DFT results

When Na3AlF6 (Fm-3m) is calculated with WC (remark: doubtful), the harmonic average of the effective mass of holes over crystal directions is 3.284 mₑ.

When In6P5As (P3m1) is calculated with PBE (remark: doubtful: the gap is so narrow that the bands may be inverted), the harmonic average of the effective mass of holes over crystal directions is 0.083 mₑ.

When B₂O₆PbSi (R3̄) (on the lattice of PbB2GeO6) is calculated with PBE (remark: doubtful), the harmonic average of the effective mass of holes over crystal directions is 2.002 mₑ.

When ordered Cd₀.₅Zn₀.₅Te (Pmm2) (+0.5% biaxial strain in the (001) plane) is calculated with PBE, the harmonic average of the effective mass of holes over crystal directions is 0.153 mₑ, the total energy per atom referenced to zero strain is 0.189 meV atom⁻¹ and the mean biaxial stress (tension positive) is 0.237 GPa.

When NbO₆Pb₂Sc (P4/mmm) is calculated with r2SCAN (remark: doubtful), the harmonic average of the effective mass of holes over crystal directions is 0.499 mₑ.

When WMoS2Se2 (P3m1) (at 1 GPa) is calculated with PBE+D3(BJ), the harmonic average of the effective mass of holes over crystal directions is 0.760 mₑ.

We ran PBEsol on CrNaO₂ (C2/m) (+3% biaxial strain in the (001) plane) and found that its harmonic average of the effective mass of holes over crystal directions is 2.417 mₑ, its largest atomic spin magnetic moment is 2.731 Bohr magnetons, its total energy per atom referenced to zero strain is 15.65 meV atom⁻¹ and its mean biaxial stress (tension positive) is 8.380 GPa.

We ran PBEsol on CdN₂RbY (P222) (-1.2% biaxial strain in the (100) plane) (remark: doubtful) and found that its harmonic average of the effective mass of holes over crystal directions is 1.690 mₑ.

We ran r²SCAN+rVV10 on BiLi₂NbO₆ (R3) and found that its harmonic average of the effective mass of holes over crystal directions is 2.059 mₑ.

When BaCaO₆Ti₂ (P4/mmm) is calculated with optB86b-vdW (remark: doubtful), the harmonic average of the effective mass of holes over crystal directions is 1.225 mₑ.

We ran PBE on Ba₂O₆SnTi (Pmm2) (remark: doubtful) and found that its harmonic average of the effective mass of holes over crystal directions is 1.125 mₑ.

We ran revPBE+D3(BJ) on ordered Cd₀.₂₅Zn₀.₇₅S (P3m1) (+2.25% shear strain between [0001] and [11-20]) and found that its harmonic average of the effective mass of holes over crystal directions is 0.507 mₑ.